Task: estimate the r²SCAN+rVV10 result for one Ne atom in amorphous GeSe$_2$ network (lowest-energy interstitial site of one cell, centre 3.64 Å from the nearest pristine host atom, shortest contact with the host Ne···Se 3.65 Å, static configuration) (remark: a learned potential made the glass).
Answer: Bader charge on Ne -0.02 e, largest single-atom displacement of the glass network 0.03 Å and deformation energy of the glass 0.00 eV

Q: What does r²SCAN+rVV10 give for one Ne atom in amorphous Y$_2$Si$_2$O$_7$ network (lowest-energy interstitial site of one cell, centre 2.5 Å from the nearest pristine host atom, shortest contact with the host Ne···O 2.56 Å, static configuration) (remark: a learned potential made the glass)?
A: The Bader charge on Ne is -0.03 e, the largest single-atom displacement of the glass network is 0.06 Å and the deformation energy of the glass is 0.02 eV.